First-principles data

Formula, Symmetry, Theory, Remark, Cell volume per atom [Å^3/atom]
FeNi₄S₈, R3̄m, GGA-PBE, doubtful, 16.9